DFT results

a free-standing (100) film of 6 cation layers cut from monoclinic (P21/c) ZrO2, with 1 NH3 taken up on each face per 28 Å² cell | HSE06 on r²SCAN+rVV10 geometries (remark: not checked against measurements) | surface energy σ (mean of both faces, relative to the crystal and free NH3 at 0 K) 0.86 J/m2 | energy measured from the monoclinic (P21/c) bulk and a reservoir of free NH3 at 0 K 248.3 meV per cation | ΔE_ads per NH3 vs. the bare slab (exothermic if negative) -1.318 eV
gaseous IrCp(py), name: (cyclopentadienyl)(pyridine)iridium | ωB97M-V//ωB97X-D3(BJ) | proportion of C 2p character in the vertically ionised molecular orbital 55 % | proportion of Ir 5d character in the vertically ionised molecular orbital 26 % | proportion of N 2p character in the vertically ionised molecular orbital 12 % | √⟨r²⟩ of the orbital emptied upon vertical ionization 2.1 Å
(Y, Ta)-codoped t-ZrO2 (P42/nmc) with dopants on 6.25% and 6.25% of cation sites, respectively, Zr28Y2Ta2O64 SQS supercell, one configuration, matched to the polar phase's (001) plane at -2% biaxial strain, own lowest-energy orientation | r2SCAN meta-GGA (remark: the same calculation in r2SCAN+rVV10 missed its lab check) | mean static dielectric constant at fixed strain 49.1 | out-of-plane static k value at fixed strain (4-fold axis perpendicular to the film plane) 20.1 | lowest principal static κ at fixed strain 20.1 | ε_2^S (static, ε_1^S ≤ ε_2^S ≤ ε_3^S, principal values) 58.9 | maximum principal value of the clamped static dielectric tensor (constant strain) 68.2
TiN(111) slab with F adatoms filling all the positions that would continue the N sublattice, reaction F* + aniline → NHPh* + HF, slab cell with a surface area of 0.93 nm² | rev-vdW-DF2//r²SCAN+rVV10 (remark: not checked against measurements) | reaction energy from the separated reactants to the adsorbed products 1.00 eV | energy of the separated products relative to the separated reactants 1.22 eV | desorption energy E_des of the gas-phase product 0.22 eV
OH⁻-mediated Ge–O bond scission in the GeO2 model cluster Ge(OH)3-OGeH3 in water, 3 added explicit waters, c(etchant) = 1 mol/L, along the associative path | LC-ωPBE-D3(BJ)/SMD//B3LYP-D4 (remark: this method missed its lab check) | reactant-complex free energy at 25 °C, referenced to the free reactants -0.5 kJ mol⁻¹ | ΔG‡(TS1) vs. separated reactants (Ge–O formation + H transfer, 25 °C) 37.0 kJ mol⁻¹ | ΔG(separated reactants → intermediate adduct) at 25 °C -1.8 kJ mol⁻¹ | Gibbs free energy of TS2 (Ge–O bond cleavage) relative to the separated reactants at 25 °C 33.5 kJ mol⁻¹ | free energy of the product complex with respect to the isolated reactants at 25 °C 9.4 kJ mol⁻¹
α-cristobalite SiO2(101) with 4.9 single silanols per nm², reaction O-H* + SiCl4 → O-SiCl3* + HCl (first ligand exchange), 1.63 nm² cell | transition-state theory on r²SCAN+rVV10 (remark: this method missed its lab check on barriers) | log rate (base 10, s⁻¹ per free site) with the gas at 1 Torr as the initial state, at 100 °C -6.0 | log rate (base 10, s⁻¹ per free site) with the gas at 1 Torr as the initial state, at 200 °C -4.6 | log rate (base 10, s⁻¹ per free site) with the gas at 1 Torr as the initial state, at 300 °C -3.7 | log rate (base 10, s⁻¹ per free site) with the gas at 1 Torr as the initial state, at 400 °C -3.0 | log10(k/s⁻¹) from the adsorbed state at 100 °C 0.0 | log10(k/s⁻¹) from the adsorbed state at 200 °C 2.4
Cl-covered Si(001)-2×1, reaction PH3(g) + Cl* → PH2* + HCl(g) (exchange with a surface group; the two bonds swap partners) at a surface Ge atom next to Ge, 2.36 nm² cell | RPBE//r²SCAN+rVV10 (remark: not checked against measurements; includes a rearrangement after desorption) | E_a,overall incl. desorption (largest energy increase from any state to a later one) 1.48 eV
5-layer stack of BN in Ab Bc Ca Bc Ca stacking, registry given bottom first, anions in caps | rev-vdW-DF2 (remark: not checked against measurements) | interlayer distance between the facing atomic planes of layers 1 and 2 from the bottom 3.272 Å | interlayer distance between the facing atomic planes of layers 2 and 3 from the bottom 3.261 Å | interlayer distance between the facing atomic planes of layers 3 and 4 from the bottom 3.258 Å | interlayer distance between the facing atomic planes of layers 4 and 5 from the bottom 3.269 Å
Ni(CH2CHCH2)2 adsorbate on NiSi2(111), Si-terminated | r²SCAN+rVV10//rev-vdW-DF2 (remark: the same calculation in rev-vdW-DF2 missed its lab check on binding energies) | Gibbs adsorption energy within the harmonic approximation at 200 °C and 10 Pa -1.76 eV | Gibbs adsorption energy within the harmonic approximation at 300 °C and 10 Pa -1.48 eV | Gibbs adsorption energy within the harmonic approximation at 400 °C and 10 Pa -1.20 eV
aqueous [Bi(C5H7O2)(H2O)6]²⁺, square antiprismatic, singlet, ligand bound by 2 carbonyl O; ligand, in any protonation state: acetylacetonate | B3LYP-D4/C-PCM with no outer waters | harmonic frequency of the highest-energy normal mode 3836 1/cm
gas-phase reaction Ru(CO)4(NMe3) → Ru(CO)3(NMe3) + CO | a collision-limit estimate on ωB97M-V//PBE0-D3(BJ) (remark: not checked against measurements) | upper-limit estimate of log10(k_∞ / s⁻¹) at T = 200 °C 6.4 | upper-limit estimate of log10(k_∞ / s⁻¹) at T = 300 °C 8.6 | upper-limit estimate of log10(k_∞ / s⁻¹) at T = 400 °C 10.1
IrLaGe3 [I4mm], geometry optimized at the r²SCAN level | r2SCAN meta-GGA | Sharvin conductance per unit area through the (001) plane 0.379 ×10¹⁵ S/m² | Sharvin conductance per unit area through the (100) plane 0.311 ×10¹⁵ S/m² | Sharvin conductance per unit area through the (110) plane 0.306 ×10¹⁵ S/m² | Sharvin conductance per unit area through the (101) plane 0.336 ×10¹⁵ S/m² | Sharvin conductance per unit area through the (111) plane 0.317 ×10¹⁵ S/m²